{"compound": "CaCo2Ge2", "space_group": "I4/mmm", "system": "dilute Hf solute", "method": "r2SCAN", "remark": "it replaces Ca; with a chemical potential of -1.58 eV for the replaced atom", "dissolution energy from the elemental solute [eV]": -0.80}
{"compound": "thoreaulite (SnTa2O6)", "system": "fluorine substituting for oxygen (F_O), 8f site, fractional coordinates 0.07, 0.08, 0.59", "method": "r2SCAN with HSE06 band edges", "remark": "further charges may be stable", "ε(1+/0) − Ev [eV]": 2.60, "Ec − ε(1+/0) [eV]": 0.43}
{"compound": "baddeleyite-type hafnium oxide", "system": "tin-sulfur pair (Sn_Hf–S_O)", "method": "r2SCAN", "remark": "the host may rearrange around S_O–Sn_Hf(+6); S_O–Sn_Hf(+6) may not be converged; the host may rearrange around S_O(+6); S_O(+6) may not be converged; a level of S_O–Sn_Hf may be missing", "E_bind for (S_O–Sn_Hf)^{6+} from S_O^{6+} + Sn_Hf^{0} (energy cost of separating the pair) [eV]": 0.25}
{"compound": "tetragonal strontium titanate", "space_group": "I4/mcm", "system": "lithium substituting for strontium (Li_Sr), optimal growth conditions for forming the defect", "method": "r2SCAN with HSE06 band edges", "remark": "By its imaginary polar vibration the perfect crystal would distort at 0 K, and these numbers are for the undistorted form", "midgap formation energy [eV]": 1.09}
{"compound": "strontium indium oxide Sr2In2O5", "space_group": "C2/m", "system": "(010) surface plane, top layer Sr2In2O5, then Sr2In2O5, from the bulk band edges", "method": "HSE06", "VBM depth below vacuum [eV]": 5.12}
{"compound": "Cu2Ga2TeS3", "space_group": "C2", "system": "silicon substituting for gallium (Si_Ga)", "method": "r2SCAN with HSE06 band edges", "remark": "further charges may be stable", "ε(1+/1-) − Ev [eV]": 1.61, "Ec − ε(1+/1-) [eV]": 0.16}
{"compound": "LiInSe2", "space_group": "Pna21", "system": "In vacancy", "method": "r2SCAN+rVV10 with HSE06 band edges", "remark": "further charges may be stable", "ε(3+/2+) − Ev [eV]": 0.07, "Ec − ε(3+/2+) [eV]": 2.58, "ε(2+/1+) − Ev [eV]": 0.56, "Ec − ε(2+/1+) [eV]": 2.10, "ε(1+/1-) − Ev [eV]": 1.21, "Ec − ε(1+/1-) [eV]": 1.45}
{"compound": "strontium calcium oxide SrCaO2", "space_group": "I41/amd", "system": "oxygen monovacancy (V_O)", "method": "DD-RSH-CAM", "remark": "further charges may be stable", "ε(2+/1+) − Ev [eV]": 3.31, "Ec − ε(2+/1+) [eV]": 3.37, "ε(1+/0) − Ev [eV]": 4.94, "Ec − ε(1+/0) [eV]": 1.74}